First-principles data

Cu$_{3}$K$_{3}$As$_{2}$ in R-3m, rhombohedral by r²SCAN+rVV10 → K$_{0}$ 30 GPa
BaGe2P2 in I41/amd by DFT (r2SCAN) → K$_{0}$ 55 GPa
TiCrSbO$_{6}$ in P4$_{2}$nm, tetragonal by DFT (r2SCAN) → K$_{0}$ 223 GPa
SnAgBa in P6$_{3}$/mmc, hexagonal, non-spin-polarized by DFT (r2SCAN) → K$_{0}$ 39 GPa
OsNi$_{2}$Re$_{2}$W in Pmma, orthorhombic by DFT (r2SCAN) → K$_{0}$ 336 GPa
Re$_{2}$W$_{2}$ScB$_{5}$ in Cmcm, orthorhombic by DFT (r2SCAN) → K$_{0}$ 310 GPa
MnBO$_{3}$ in C2/c, monoclinic by r²SCAN+U → K$_{0}$ 160 GPa
MgB$_{2}$C$_{2}$ in Imm2, orthorhombic by DFT (r2SCAN) → K$_{0}$ 161 GPa
CuBa$_{2}$O$_{2}$F$_{2}$ in I4/mmm, tetragonal by DFT (r2SCAN) → K$_{0}$ 89 GPa
Hf$_{4}$Li$_{3}$As$_{5}$ in R-3m, rhombohedral, non-spin-polarized by DFT (r2SCAN) → K$_{0}$ 97 GPa
IrW$_{3}$B$_{3}$ in Cmcm, orthorhombic by DFT (r2SCAN) → K$_{0}$ 353 GPa
Hg$_{3}$Cs$_{2}$Se$_{4}$ in Ibam, orthorhombic by r²SCAN+rVV10 → K$_{0}$ 25 GPa